Computed values

[r2SCAN] Pd4Sn [Fdd2], neutral Pd-on-Sn antisite, 30-atom cell, Pd-rich: formation energy E_f = 0.04 eV
[Stillinger-Weber (force field)] Cd3Hg4STe6 [Cm]: bulk modulus K = 45 GPa
[r2SCAN] MgY3Pd2CuAl2 (010) [Amm2], 18.5 Å film: surface formation energy = 1.49 J/m²
[r2SCAN+rVV10] D03 Fe3Si, Ir incorporated on the Si sublattice, 1 in 8: substitution energy E_sub = 0.82 eV
[MACE-MPA-0 (machine-learned potential)] IrCo4Al5 [P4/mmm]: bulk modulus K = 200 GPa
[r2SCAN] Zr3ZnIn2 [P4/mmm]: density of states within about 0.2 eV of the Fermi energy = 0.659 states/eV per atom
[r2SCAN+rVV10] V3FeGaSe8 [R3m], neutral Fe-on-vanadium antisite, 26-atom cell (remark: doubtful: the cells may differ in a second way, such as a distortion that only some of them made, so their differences needn't come from the stated change): density of states within about 0.4 eV of the Fermi energy = 0.404 states/eV per atom, spin polarisation of the electronic states near the Fermi level = 47.60 %, net magnetic moment of the simulation cell (spin only) = 16.99 μ_B, maximum local spin moment = 3.201 μ_B
[MACE-MPA-0 (machine-learned potential)] AlPtNi12Cu2 [I4/mmm]: VRH shear modulus G = 81.81 GPa, Young's modulus (Voigt–Reuss–Hill average) = 214.2 GPa, ω_max(Γ) of the simulation cell = 301.3 cm-1, excess enthalpy over a mechanical mixture of P4/mmm PtNi6Cu and P4/mmm AlNi6Cu = -1.185 meV/atom, Hill-averaged Poisson ratio = 0.309, longitudinal sound speed in the polycrystalline material = 5.573 km/s
[PBEsol] Mg2Pd5Ag2Au3 [C2/m]: formation energy from the elements = -0.35 eV atom⁻¹
[PBEsol] TiNb3 [Fm-3m], Zr substituting for Ti, 1 in 8: density of states within about 0.4 eV of the Fermi energy = 1.594 states/eV per atom
[HSE12s] Ti6VMoC4 [R3m], neutral native vanadium interstitial, 24-atom cell: density of states within about 0.4 eV of the Fermi energy = 0.459 states/eV per atom
[PET-MAD-S 1.6 (machine-learned potential)] LaCN2F (100) [Cmcm], 7.7 Å film: surface formation energy = 0.65 J/m²
[HSE06] La3NTe3 [C2/m], P substituting for Te (next to 5 La and 1 Te), 8.33% P: computed maximum bandgap in the neighbourhood of the Fermi energy = 1.114 eV, computed occupied-unoccupied gap = 1.114 eV, net magnetic moment of the simulation cell (spin only) = 1 μ_B, maximum local spin moment = 0.387 μ_B
[LDA] Sn3Br2I4 [P-3m1], Ag incorporated on the Sn sublattice (next to 3 Br and 3 I), 1 in 12 (remark: doubtful: it includes the strain energy of another functional's geometry): substitution energy E_sub = 1.69 eV
[LDA] In3B2P2As3 [Cm]: density of states within about 0.4 eV of the Fermi energy = 0.070 states/eV per atom
[r2SCAN] Hf6PtIn2 [P-62m], neutral B interstitial defect, 27-atom cell: density of states within about 0.4 eV of the Fermi energy = 0.741 states/eV per atom